{"formula": "CrIrNi (010) surface", "sg": "P21/m, no. 11", "case": "10.4 Å film", "xc": "TM", "DOS near E_F (about ±0.2 eV) [states/eV per atom]": 0.976}
{"formula": "CuRh3", "sg": "P-6m2, no. 187", "xc": "DFT-LDA", "DOS near E_F (about ±0.2 eV) [states/eV per atom]": 1.471, "mean Fermi speed [10⁵ m/s]": 3.131}
{"formula": "MgNiRh2", "sg": "I-4m2, no. 119", "xc": "r2SCAN+rVV10", "DOS near E_F (about ±0.2 eV) [states/eV per atom]": 0.985, "mean Fermi speed [10⁵ m/s]": 2.188}
{"formula": "ScZr5Ru4", "sg": "P4/mmm", "xc": "OFR2", "DOS near E_F (about ±0.2 eV) [states/eV per atom]": 0.831}
{"formula": "Pt7Cu4", "sg": "P-1", "case": "(010) surface, 4.6 Å film", "xc": "r2SCAN meta-GGA", "DOS near E_F (about ±0.2 eV) [states/eV per atom]": 1.131}
{"formula": "NbPd4Pt", "sg": "Cmmm, no. 65", "xc": "rev-vdW-DF2", "DOS near E_F (about ±0.2 eV) [states/eV per atom]": 0.725}
{"formula": "Mg4Pt5Y (110) surface", "sg": "P4/mmm, no. 123", "case": "9.4 Å film", "xc": "HSE06 hybrid DFT", "DOS near E_F (about ±0.2 eV) [states/eV per atom]": 0.200}
{"formula": "ordered Hf0.5Ti0.5Ag", "sg": "P4mm, no. 99", "xc": "rev-vdW-DF2", "DOS near E_F (about ±0.2 eV) [states/eV per atom]": 0.586, "mean Fermi speed [10⁵ m/s]": 4.028}
{"formula": "FeLaSi2 (001) surface", "sg": "Cmcm, no. 63", "case": "10.0 Å film", "xc": "r2SCAN meta-GGA", "DOS near E_F (about ±0.2 eV) [states/eV per atom]": 0.549, "spin polarization near the Fermi level [%]": -21.67, "max. atomic spin moment m_s [μ_B]": 2.310}
{"formula": "NbRh", "sg": "P2/m, no. 10", "xc": "HSE06 hybrid DFT", "DOS near E_F (about ±0.2 eV) [states/eV per atom]": 0.775}
{"formula": "GeNbRu", "sg": "P-6m2, no. 187", "xc": "DFT (PBEsol)", "DOS near E_F (about ±0.2 eV) [states/eV per atom]": 0.497, "mean Fermi speed [10⁵ m/s]": 5.713, "Voigt–Reuss–Hill shear modulus [GPa]": 93.29, "Young's modulus (Voigt–Reuss–Hill average) [GPa]": 246.2, "elastic tensor component C11 [GPa]": 410.4, "elastic tensor component C12 [GPa]": 228.2}
{"formula": "Ag2AlY3 (10-10) surface", "sg": "P-3m1, no. 164", "case": "13.1 Å film", "xc": "rev-vdW-DF2", "DOS near E_F (about ±0.2 eV) [states/eV per atom]": 0.933}
{"formula": "BaPt2AsSb", "sg": "P21/m", "xc": "WC", "remark": "doubtful", "DOS near E_F (about ±0.2 eV) [states/eV per atom]": 0.482}
{"formula": "AuFePd2 (110) surface", "sg": "P4/mmm, no. 123", "case": "3.9 Å film", "xc": "rMS-RPBEl", "DOS near E_F (about ±0.2 eV) [states/eV per atom]": 0.623, "spin polarization near the Fermi level [%]": -39.44, "max. atomic spin moment m_s [μ_B]": 3.334}
{"formula": "SrTiSb2", "sg": "R-3m", "case": "(11-20) surface, 8.2 Å film", "xc": "DFT (PBEsol)", "DOS near E_F (about ±0.2 eV) [states/eV per atom]": 0.489}
{"formula": "Al4Co5Fe", "case": "(110) film, about 8 Å thick", "xc": "vdW-DF2", "DOS near E_F (about ±0.2 eV) [states/eV per atom]": 0.670, "spin polarization near the Fermi level [%]": -9.92, "max. atomic spin moment m_s [μ_B]": 2.698}